Computed values

Nd(OH)2Cl (space group P21/m), electrons by r2SCAN + spin-orbit coupling => Seebeck coefficient at room temperature and a carrier concentration of 1e+18 cm⁻³ -489 uV/K, Seebeck coefficient at room temperature and a carrier concentration of 1e+19 cm⁻³ -294 uV/K, Seebeck coefficient at room temperature and a carrier concentration of 1e+20 cm⁻³ -122 uV/K, Seebeck coefficient at room temperature and a carrier concentration of 1e+21 cm⁻³ -40 uV/K
ordered Sn0.25Ge0.25Si0.5 (space group I-42d), temperature: 600 K by DFT (r2SCAN) => third-order anharmonic force in classically sampled thermal configurations as a percent of the harmonic force 21, percentage of the inverse lifetime of heat-carrying phonons due to four-phonon collisions 22, coherences' conductivity κ_C as a percentage of total lattice thermal conductivity 1
ordered Mg0.8Hg0.2S (space group R3m), temperature: 300 K by DFT (r2SCAN) => median phonon MFP for thermal transport 20 nm, median group velocity of heat-carrying phonons 2.6 km s⁻¹, median relaxation time of heat-carrying phonons 7.6 ps
Ba2PaO4 (space group Pbam) by DFT (r2SCAN) => root mean square displacement (RMSD) of O along the crystallographic a axis at 298 K 0.095 Å, b-axis RMS displacement of O at 298 K 0.102 Å, rms thermal displacement of O atoms parallel to c at 298 K 0.094 Å
MnPtPaO6 (space group C2/c), at 300 K by DFT (r2SCAN) => median phonon MFP for thermal transport 27 nm, median group velocity of heat-carrying phonons 2.2 km s⁻¹, median relaxation time of heat-carrying phonons 12 ps
In2Te5 (space group I4/m), n-type conduction by r2SCAN + spin-orbit coupling (remark: The undoped crystal's own electrons and holes change the coefficient by 10 μV/K or more up to 10¹⁸ per cm³ at 900 K, and the second set's often at heavier doping and lower temperature too. Those values hang on the gap, and on giving electrons and holes the same relaxation time. r2SCAN usually makes a gap too narrow. HSE06 gives these bands a gap of 1.45 eV) => Seebeck coefficient at 600 K and a carrier concentration of 1e+18 cm⁻³ -608 uV/K, Seebeck coefficient at 600 K and a carrier concentration of 1e+19 cm⁻³ -412 uV/K, Seebeck coefficient at 600 K and a carrier concentration of 1e+20 cm⁻³ -229 uV/K, Seebeck coefficient at 600 K and a carrier concentration of 1e+21 cm⁻³ -88 uV/K
cubic BaSnO3 (space group Pm-3m) by DFT (r2SCAN) => large-polaron binding energy for holes 205 meV, Fröhlich binding energy for electrons 71 meV
HfP2O6F2 (space group P-3m1), n-type conduction by r2SCAN + spin-orbit coupling => Seebeck coefficient at 600 K and a carrier concentration of 1e+18 cm⁻³ -641 uV/K, Seebeck coefficient at 600 K and a carrier concentration of 1e+19 cm⁻³ -443 uV/K, Seebeck coefficient at 600 K and a carrier concentration of 1e+20 cm⁻³ -248 uV/K, Seebeck coefficient at 600 K and a carrier concentration of 1e+21 cm⁻³ -70 uV/K
Nb3B4 (space group Immm) by DFT (r2SCAN) => orientation-averaged linear CTE (1000 K) 7.3 ppm/K, orientation-averaged linear CTE (1300 K) 7.5 ppm/K
LiPrSn (space group P6_3mc) by DFT (r2SCAN) (remark: may be too low, without LO-TO splitting) => maximum phonon wavenumber 397 cm^-1
Al4Cr2O9 (space group P-3c1) by hybrid DFT (HSE06) => ion-clamped dielectric constant 3.72, n 1.93, Δn 0.005, optical reflectivity at photon energies below E_g 0.101, electronic polarisability 15.2 Å³ per formula unit
SrPdF6 (space group R-3) by hybrid DFT (HSE06) => ion-clamped dielectric constant 2.43, n 1.56, Δn 0.021, optical reflectivity at photon energies below E_g 0.048, electronic polarisability 9.38 Å³ per formula unit
Mg17Al12 (space group I-43m) by DFT (r2SCAN) => median phonon energy weighted by contribution to the resistivity at 77 K 15 meV
Ag3SbS4 (space group I-42m) by HSE06 + spin-orbit coupling => intrinsic electrical conductivity in the a direction divided by the relaxation time at 600 K 6.9e-05 ×10¹⁸ per Ω m s, intrinsic electrical conductivity in the a direction divided by the relaxation time at 900 K 0.0060 ×10¹⁸ per Ω m s, conductivity-to-relaxation-time ratio (undoped, c direction, 600 K) 7.2e-05 ×10¹⁸ per Ω m s, conductivity-to-relaxation-time ratio (undoped, c direction, 900 K) 0.0062 ×10¹⁸ per Ω m s
KC3O5N4H (space group P-1) by DFT (r2SCAN) => average frequency weighted by the K partial VDOS 116 cm^-1, average frequency weighted by the C partial VDOS 907 cm^-1, average frequency weighted by the O partial VDOS 484 cm^-1, average frequency weighted by the N partial VDOS 792 cm^-1, average frequency weighted by the H partial VDOS 1657 cm^-1
HgTe (space group F-43m), p-type carriers by r2SCAN + spin-orbit coupling (remark: The undoped crystal's own electrons and holes change the coefficient by 10 μV/K or more up to 10¹⁹ per cm³ at 300 K, up to 10¹⁹ at 600 K and up to 10²⁰ at 900 K, and the second set's often at heavier doping and lower temperature too. Those values, of which some even have their sign reversed, hang on the gap, and on giving electrons and holes the same relaxation time. r2SCAN can close a real gap. HSE06 gives these bands no gap) => maximum power factor per unit relaxation time (PF/τ) at room temperature 3.9 ×10¹⁰ W/(m K² s), maximum power factor per unit relaxation time (PF/τ) at 600 K 12 ×10¹⁰ W/(m K² s), maximum power factor per unit relaxation time (PF/τ) at 900 K 28 ×10¹⁰ W/(m K² s)